* Na₂K₂OCl₂ in I4/mmm, tetragonal: PBE0 computed VBM–CBM gap 3.23 eV
* titanium platinum silicide (Ti₃PtSi₄) in Pm, monoclinic: PBEsol length of lattice vector a 4.925 Å, cell parameter along the b axis 3.716 Å, c lattice constant 6.329 Å, β (conventional cell) 91.65 degrees